| crystal | symmetry | case | functional | remark | result | lab value |
|---|---|---|---|---|---|---|
| monoclinic Sc4SbS2 | P21/m, #11 | S-site Se (Se_S), 1 in every 8 substituted | r2SCAN meta-GGA | - | substitutional energy 0.82 eV | - |
| Sc3AuAl2 | P4/mmm | - | HLE17 | - | electronic DOS in a window of about ±0.2 eV centered on the Fermi energy 0.913 states/eV per atom | - |
| monoclinic TiMoSe4 | Cm, #8 | neutral Se on the Mo site (Se_Mo), 36-atom supercell, referenced to the pure elements | r2SCAN meta-GGA | doubtful: it includes the strain energy of another functional's geometry | ΔE_f 3.05 eV | - |
| tetragonal Co2AlGe | P4/mmm, #123 | neutral Ge-site vacancy (V_Ge), 32-atom supercell, referenced to the pure elements | r²SCAN+rVV10 | - | ΔE_f 1.49 eV | - |
| orthorhombic CsKMgCdSb2 | Pmm2, #25 | - | MACE-MPA-0 (machine-learned potential) | - | average volume per atom 35.9 Å^3/atom | - |
| (100)-oriented monoclinic MgPb4S4Se surface | C2/m, #12 | 11.8-Å-thick slab | r2SCAN meta-GGA | - | E_vac − E_VBM 4.52 eV | - |
| rhombohedral Lu4SnGe3O14 | R-3m, #166 | - | DFT (PBEsol) | - | optical absorption threshold at 10 per micron 4.680 eV; R at 589 nm 14.04 %; refractive index n (λ = 589 nm) 2.198; extinction coefficient κ (λ = 589 nm) 0.000; refractive index n (λ = 193 nm) 2.912; extinction coefficient κ (λ = 193 nm) 0.813 | - |
| tetragonal magnesium germanium arsenide | I-42d, #122 | - | DFT-LDA | - | calculated max. energy gap near E_F 0.615 eV; calculated occupied-unoccupied gap 0.615 eV | - |
| tetragonal Y3Ru2Au | P4/mmm, #123 | - | DFT (PBEsol) | - | C33 158.7 GPa; C44 40.62 GPa; ν (Hill average) 0.327; v_L (polycrystal) 4.326 km/s; polycrystalline transverse sound velocity 2.193 km/s; θ_D from the mean sound velocity 269.5 K | - |
| cubic BaIrP | P213, #198 | neutral Ir-site vacancy (V_Ir), 48-site supercell | DFT (PBEsol) | - | electronic DOS in a window of about ±0.4 eV centered on the Fermi energy 0.323 states/eV per atom | - |
| Y3PtAl3Si2 | P-62m | (10-10) surface, 5.9 Å film | HSE12 | - | calculated band gap 0.00 eV | - |
| trigonal NbVInC | P-3m1, #164 | - | DFT-LDA | - | electronic DOS in a window of about ±0.4 eV centered on the Fermi energy 0.607 states/eV per atom | - |
| Cs2OsO2Cl4 | I4/mmm | - | MS2 | - | calculated max. energy gap near E_F 2.156 eV; calculated occupied-unoccupied gap 2.156 eV | - |
| rhombohedral Mg4Pt2PdAu | R-3m, #166 | Pt-site Ga (Ga_Pt), 1 in every 8 substituted | r²SCAN-L | doubtful: it includes the strain energy of another functional's geometry | substitutional energy 1.40 eV | - |
| (110)-oriented monoclinic Ba8CuGa2 surface | C2/m, #12 | 10.8-Å-thick slab | r2SCAN meta-GGA | - | surface energy σ 0.36 J m⁻² | - |
| (001)-oriented monoclinic lanthanum aluminate surface | C2/c, #15 | 11.3-Å-thick slab | r2SCAN meta-GGA | - | calculated band gap 3.88 eV | bulk LaAlO3 (perovskite, R-3c): band gap 5.6 eV |